First-principles data

With r2SCAN meta-GGA, we obtain for Co5 Pt7 in Cm, no. 8 a 3d-projected local density of states at the Fermi level per eV per cobalt atom of 0.65 and a 5d-projected local density of states at the Fermi level per eV per platinum atom of 0.44. With r²SCAN + spin-orbit coupling, we obtain for C24H32CuN4O6 in P-1, no. 2 a μ_orb of Cu (spins ∥ [0.17 1 −0.42]) of 0.022 μ_B and a μ_orb of Cu (spins ∥ [1 −0.54 −0.80]) of 0.022 μ_B. With r2SCAN meta-GGA, we obtain for Zr3NiGe3 in C2/m an Im ε_inter at ħω = 0.5 eV of 59, an Im ε_inter at ħω = 0.75 eV of 44, an Im ε_inter at ħω = 1 eV of 34, an Im ε_inter at ħω = 1.25 eV of 26, an Im ε_inter at ħω = 1.5 eV of 25 and an Im ε_inter at ħω = 2 eV of 18. With r²SCAN + spin-orbit coupling, we obtain for Cd1 Pb2 S6 U1 in R3, no. 146 a bandgap (r2SCAN, SOC included) of 0.83 eV. With r2SCAN meta-GGA, we obtain for Ag2 Au1 Y2 in I4/mmm, no. 139 a density of states at the Fermi level of 0.54 per eV per atom. Calculations on Co1 F2 in Pbcn, no. 60 with r²SCAN+U yield a m_e*[001] of 22 m0 and an a-axis electron effective mass of 34 m0. Calculations on Cu2NiF9 in C2 with r²SCAN+U yield an a-axis electron effective mass of 7.2 m0 and an electron effective mass along the b axis of 7.3 m0. With r2SCAN meta-GGA, we obtain for Ca1 Ge4 Ir2 Y1 in Immm, no. 71 a L* of 72, a CIELAB a* of 3, a CIELAB b* of 1 and a C* (CIELAB color) of 3. With r2SCAN meta-GGA, we obtain for Fe1 Ru1 Ta1 Ti1 in P4mm, no. 99 an elastic tensor component C11 of 382 GPa, an elastic tensor component C12 of 126 GPa, an elastic tensor component C13 of 135 GPa, an elastic tensor component C33 of 339 GPa, an elastic tensor component C44 of 83.6 GPa and an elastic tensor component C66 of 89.2 GPa. With r2SCAN meta-GGA, we obtain for Mo1 Pt1 in Amm2, no. 38 a L* of 83, a CIELAB a* of 0.00, a CIELAB b* of -1 and a C* (CIELAB color) of 1. With r2SCAN meta-GGA, we obtain for Cu1 Fe1 Pt1 in Imm2, no. 44 a volume dependence of the magnetic moment, ∂ln m/∂ln V of 0.35 and a bulk modulus of 198 GPa. With r²SCAN+rVV10 shifted to the HSE06 gap, we obtain for La2GeAt2 in R-3m a RI at 589 nm (polarization ⊥ c) of 2.61 and a RI at 589 nm (along c) of 3.01. Calculations on ZrCoNiSi2 in I-4m2 with r2SCAN meta-GGA yield a plasma frequency ω_p of 3.04 eV, a √⟨v_F²⟩ of 3.57 ×10⁵ m/s, a ρ·λ of 20.7 ×10⁻¹⁶ Ω m², an ω_p,min of 2.61 eV, a plasma frequency along the direction where it is highest of 3.23 eV and a figure of merit ρλ along the optimal transport axis of 19.0 ×10⁻¹⁶ Ω m². Calculations on Ba4AuIn2 in I4/mmm with r2SCAN meta-GGA yield a principal EFG component V_zz at the Ba site of 2.79 ×10²¹ V/m², an EFG asymmetry parameter η at the Ba site of 0.34, a magnitude of the Ba quadrupole coupling constant of 15.9 MHz, a highest ν_NQR(Ba) of 8.11 MHz, a principal EFG component V_zz at the In site of -15.7 ×10²¹ V/m² and an EFG asymmetry parameter η at the In site of 0.00. Calculations on Rb3UCl7 in Cm with r²SCAN+U yield a magnetization M of 0.18 Bohr magnetons per atom. With r²SCAN+U+rVV10, we obtain for Cl4 H1 Ni1 in P-1, no. 2 a m*_DOS,h of 6.4 m0, a N_V (300 K) of 4.1e+20 cm⁻³ and a splitting between the top valence band and the next same-spin band of 0.02 eV.